At the RPBE//r2SCAN+rVV10 level, initially bare Cu(110), after adsorbing 16.7 O per nm² (0.72 nm² cell) (remark: a rebuilt layer, which a real surface needn't reach; r2SCAN+rVV10 missed its lab check on level shifts; r2SCAN+rVV10's magnetism here may be an artefact) shows a Φ of 4.93 eV and a work function change relative to the unmodified surface of 0.64 eV.
At the ωB97M-V//ωB97X-D3(BJ) level, gaseous SbS (name: antimony monosulfide) shows a weight of Sb-centered 5p orbitals in the relaxed anion's excess-electron orbital of 67 %, a weight of S-centered 3p orbitals in the relaxed anion's excess-electron orbital of 31 % and an rms radius of the added electron's orbital at the anion equilibrium geometry of 2.1 Å.
At the DD-RSH-CAM level, Sn on Nb's site in ferroelectric LiNbO3 (R3c) shows a nearest-neighbor Sn-O distance (charge state +3) of 1.92 Å, a Sn off-site displacement, q = +3 of 0.32 Å, a nearest-neighbor Sn-O distance (charge state 0) of 1.99 Å, a Sn off-site displacement, q = 0 of 0.22 Å, a nearest-neighbor Sn-O distance (charge state -1) of 2.00 Å and a Sn off-site displacement, q = -1 of 0.09 Å.
At the optB88-vdW//rev-vdW-DF2 level, the cyclo-CH(CH3)CH2CH2CH2CH2 adsorption structure on Rh(111) (remark: the same calculation in rev-vdW-DF2 missed its lab check) shows a binding energy to the surface (negative if bound) of -0.88 eV and a formation energy ΔEf with respect to gaseous CH4 and H2 of 3.15 eV.
At the GGA-PBEsol level, Cu at the Ir/TiN coincidence phase boundary with (111) planes facing each other and Ti-terminated TiN (1 solute per 1.02 nm², 16:13 surface unit cell match, twist angle 13.9°, TiN strain 0.8% and 0.8%) (remark: not checked against measurements; an idealized interface, with no sites tried inside the TiN) shows a segregation energy at the preferred site with respect to the substitutional position in bulk Ir (negative = exothermic) of -0.24 eV.
At the r2SCAN+rVV10 level, Y-doped polar orthorhombic ZrO2 (Pca2₁) with Y on 6.25% of cation sites and charge-compensating vacancies on 1.56% of O sites ((111) film, equibiaxial strain -1%, one SQS realization, cell contents Zr30Y2O63) shows a mass per unit volume of 6.004 g/cm3 and an effective infrared-active mode frequency of 305 cm-1.
At the r2SCAN+rVV10 level, single Ti atom on freestanding monolayer h-BN with a tetravacancy (one N and its three nearest neighbours missing) (remark: not checked against measurements; the atom falls into the opening, which then holds it; leaving the opening costs more) shows an Eb for penetration through the sheet, from the landing site of 0.00 eV.
According to rev-vdW-DF2//r2SCAN+rVV10, the reaction H* + H* → H2(g) (recombinative desorption) at neighbouring atoms of two dimers in one row (Si-H and Si-H) on hydrogen-covered silicon (001)-2×1 surface with a single subsurface tin atom immediately under the reacting site (2.36 nm² slab cell) (remark: not checked against measurements) has an overall reaction energy, products separated of 2.25 eV, a ΔEr to the adsorbed product state, prior to desorption of 2.18 eV and a desorption energy of the gaseous product of 0.07 eV.
According to ωB97M(2)//PBE0-D3(BJ), the gas-phase reaction YCl3(OH2) → YCl3 + H2O (remark: not checked against measurements) has a reaction enthalpy for bond cleavage at 298 K of 116.0 kJ mol⁻¹.
According to rev-vdW-DF2//r2SCAN+rVV10, adsorbed CF2 on 4H-SiC(0001):H with every surface Si site bearing one H (coverage 1.02 per nm², reacted: CHF2 (with H from the surface, on Si)) (remark: not checked against measurements; other products may be lower) has a reactive adsorption energy from the gas (negative if exothermic) of -2.36 eV.
According to ωB97X-D3(BJ), gaseous ScF3⁺ (doublet, cation of: scandium trifluoride) has a net Hirshfeld charge on the Sc atom of 1.30 e, a minimum Hirshfeld atomic charge q(F) of -0.21 e, a max. Hirshfeld charge on one F atom of -0.04 e, an integrated spin density on the Sc atom (Hirshfeld partitioning) of -0.02, a lowest Hirshfeld atomic spin density among the F atoms of 0.00 and a highest F Hirshfeld spin population of 0.51.
At the LDA on r2SCAN+rVV10 geometries level, polar orthorhombic Pca2₁ HfO2 with Y on an Hf site paired with a vacant O site at the 180° domain wall on (010) (for a complex in the +1 charge state at (0, 0, 0) and (0.25, -0.25, 0.25) of the nonpolar parent cell, one per 53 Å² of wall, 3-fold oxygen site, tetragonal distortion inverted, polar layers in registry, Pbca-like wall advancing as O moves through the cation plane) (remark: not checked against measurements) shows a pristine-wall migration barrier for the same area of wall of 0.840 eV.
At the transition-state theory on rev-vdW-DF2//r2SCAN+rVV10 level, the reaction SiMe3(NHSiMe3) → C6H18NSi2* + H* (by C-H scission; SiMe3(NHSiMe3) = hexamethyldisilazane) on bare Mo(110) slab (1.12 nm² surface unit cell, gas-phase pressure of 10 Pa) (remark: this method missed its lab check on sticking probabilities; with estimated vibrations) shows an Arrhenius activation energy of the reaction from the adsorbed state at 250 °C of 0.36 eV, a log10 of the rate constant from the adsorbed state in s⁻¹ at 250 °C of 10.1, a log10 of the rate constant of the reverse reaction in s⁻¹ at 250 °C of -1.3 and a log10 of the fraction of impinging molecules that react at 250 °C of -1.3.
According to HSE06 + Boltzmann transport with a constant relaxation time, LaIr2B2C (I4/mmm) (r2SCAN-relaxed structure) (remark: the same calculation in r2SCAN missed its lab check on Hall coefficients for a constant mean free path) has an ordinary Hall effect (OHE) coefficient in a weak a-axis magnetic field at 295 K (negative for electrons) of 3.45 ×10⁻¹⁰ m³/C, an ordinary part of the weak-field Hall coefficient at 295 K for H//c (RH < 0 if electron-like) of 0.841 ×10⁻¹⁰ m³/C and a directionally averaged low-field Hall coefficient R0 at T = 295 K of 2.58 ×10⁻¹⁰ m³/C.
According to RPBE on rescaled r2SCAN geometries, a freestanding 0.43 nm thick membrane with (100) surface orientation, made of Mo3Al (Pm-3n) (3 atomic layers thick, with two Al/Mo-terminated surfaces) (remark: not checked against measurements) has a per-atom excess energy E_exc vs. bulk (0 K, extra atoms vs. Al metal) of 1.059 eV/atom and a 0 K surface excess energy per nominal area with a metallic Al reservoir for off-stoichiometric atoms of 2.39 J m-2.
According to r2SCAN on r2SCAN+rVV10 geometries, the reaction Si-O + NH3 → Si-NH2 + H-O of one molecule with one Si-O bond in organosilicate glass (SiCOH) with one methyl group to three Si (modelled as Si30C10O55H30) (at one 1.62 Å bond picked for a low transition state, with the attacked Si bonded to 4 O, and the leaving O to 2 Si at an angle of 122° to the bond) (remark: barely checked against measurements; the glass is a bond-switching model; probably about 0.2 eV too low, to judge by coupled cluster on molecules) has a transition-state energy relative to the gas-phase molecule and pristine glass of 0.95 eV.